Calculated properties

GGA-PBEsol run on Mg3PI3 (Pm, #6) finished: electron effective mass = 0.22 electron masses
r²SCAN run on Sr3CaS2O2 (Cmmm) finished: electron effective mass = 0.43 electron masses
r²SCAN run on GeHfO4 (Cmmm, #65) finished: electron effective mass = 0.37 electron masses
GGA-PBEsol run on Al6NP5 (P3m1, #156) finished: electron effective mass = 0.24 electron masses